Computed values

Task: estimate the r²SCAN result for rhombohedral Ta3C (tantalum carbide) (R-3m, no. 166).
Answer: density 15.30 g/cm³, energy above competing phases 98 meV/atom, cohesive energy 8.30 eV/atom and states at Fermi level 0.44 per eV per atom

Task: estimate the r2SCAN+rVV10 result for InSe (P3m1).
Answer: exfoliation energy 15.8 meV/Å² and exfoliation energy without the dispersion term 4.1 meV/Å²

Q: What does r2SCAN+rVV10 give for tetragonal CuIn2AsSe2 (I-4m2, no. 119)?
A: The shear modulus is 24 GPa and the Young's modulus is 65 GPa.

Q: What does r²SCAN give for hexagonal GdSc3S6 (gadolinium scandium sulfide) (P63/m, no. 176)?
A: The density is 3.49 g/cm³, the energy above competing phases is 31 meV/atom and the cohesive energy is 5.59 eV/atom.